When a La(Y) center in Mg3Y3RhCuZn in P3 (1-in-9 replacement) is calculated with r²SCAN+SOC, the density of states within about 0.4 eV of the Fermi level is 0.735 states/eV per atom.